Computed values

IrInO4 (P2/c, #13), neutral point defect Va_In, 24-atom supercell, referenced to the pure elements by DFT-r2SCAN (remark: doubtful) → defect formation energy 5.38 eV
CdHg5Se2Te4 (Cm, #8), neutral point defect Hg_Se (next to 4 Hg), 36-atom supercell, referenced to the pure elements by DFT (LDA) (remark: doubtful: it includes the strain energy of another functional's geometry) → defect formation energy 1.66 eV
PdTe (R3m, #160), neutral point defect Va_Te, supercell size: 30 atoms, chemical potential limit: Te-rich by DFT-r2SCAN → defect formation energy 1.78 eV
Ga8N3P3Sb2 (Pm, #6), neutral point defect Va_Ga (site 2 of 8), 32-atom supercell, referenced to the pure elements by DFT-r2SCAN (remark: doubtful: it includes the strain energy of another functional's geometry) → defect formation energy 2.41 eV
SrAuBiSe3 (P21/m, #11), neutral point defect Va_Se (next to 2 Bi, 2 Se and 3 Sr), 24-atom supercell, referenced to the pure elements by DFT-r2SCAN → defect formation energy 2.08 eV
MgScPt4Si2 (Amm2, #38), neutral point defect Mg_Si (9-fold site), 24-atom supercell, referenced to the pure elements by DFT-PBEsol → defect formation energy 1.06 eV
V6RuPd (Pm-3, #200), neutral point defect Va_Pd, 32-atom supercell, referenced to the pure elements by DFT-r2SCAN → defect formation energy 4.19 eV
ZrCo4P2 (P42/mnm, #136), neutral point defect Va_P, 28-atom supercell, referenced to the pure elements by SevenNet-l3i5 (machine-learned potential) → defect formation energy 3.44 eV
NiCu3Al6 (P3m1, #156), neutral point defect Va_Cu (site 3 of 3), 30-atom supercell, referenced to the pure elements by MS2 (remark: doubtful: it includes the strain energy of another functional's geometry) → defect formation energy 0.77 eV
K2YBiS4 (P2/m, #10), neutral point defect Y_Bi, 32-atom supercell, referenced to the pure elements by SevenNet-0 (machine-learned potential) → defect formation energy -4.40 eV
Cd2HgZn2S5 (Cm, #8), neutral point defect Va_Zn (site 2 of 2), 30-atom supercell, referenced to the pure elements by DFT-r2SCAN → defect formation energy 4.48 eV
Ca2MgNi2 (P4/mbm, #127), neutral point defect Va_Mg, 30-atom supercell, referenced to the pure elements by DFT-PBEsol → defect formation energy 1.27 eV
Ca2RhIr3Sn4 (P-4m2), neutral Sn vacancy (site 1 of 3), 30-atom cell, from the pure elements by SG4 (remark: doubtful: it includes the strain energy of another functional's geometry) → defect formation energy 3.04 eV
CaLaPd5As2 (P4/mmm, #123), neutral point defect Va_Ca, 36-atom supercell, referenced to the pure elements by PET-OMAD-S (machine-learned potential) → defect formation energy 3.53 eV
Fe3PdNi4 (Pmma, #51), neutral point defect Pd_Fe (site 1 of 3), 32-atom supercell, referenced to the pure elements by DFT-r2SCAN → defect formation energy 0.41 eV
In8As7Sb (R3, #146), neutral point defect Va_In (site 4 of 4), 32-atom supercell, referenced to the pure elements by MS0 (remark: doubtful: it includes the strain energy of another functional's geometry) → defect formation energy 1.90 eV
TaNb2AsP2 (Imm2, #44), neutral point defect Va_Ta (next to 6 P), 48-atom supercell, referenced to the pure elements by DFT-PBEsol → defect formation energy 4.75 eV
Cd2Hg4Se3Te3 (Cm, #8), neutral point defect Va_Hg (next to 1 Se and 3 Te), 36-atom supercell, referenced to the pure elements by rev-vdW-DF2 → defect formation energy 1.52 eV
Sr2Ir4InSb3 (P-4m2, #115), neutral point defect Va_Sb (5-fold site), 40-atom supercell, referenced to the pure elements by DFT-r2SCAN → defect formation energy 3.52 eV
V2W (Fd-3m), neutral W vacancy, 24-atom cell, W-rich by MACE-MPA-0 (machine-learned potential) → defect formation energy 4.49 eV
ZrIr5P (P4/mmm), neutral Ir-on-Zr antisite, 28-atom cell, from the pure elements by DFT-r2SCAN → defect formation energy 4.30 eV
TiTaNb2Co8 (P-4m2, #115), neutral point defect Ta_Nb, 24-atom supercell, referenced to the pure elements by MACE-MPA-0 (machine-learned potential) → defect formation energy -0.19 eV
ZrSn3S7Se (Pm, #6), neutral point defect Va_S (site 3 of 7), 36-atom supercell, referenced to the pure elements by r2SCAN+D3(BJ) → defect formation energy 1.98 eV
Mg3Cd2Zn2O7 (Cm, #8), neutral point defect Cd_Zn (site 2 of 2), 42-atom supercell, referenced to the pure elements by r2SCAN+D3(BJ) (remark: doubtful: it includes the strain energy of another functional's geometry) → defect formation energy 1.07 eV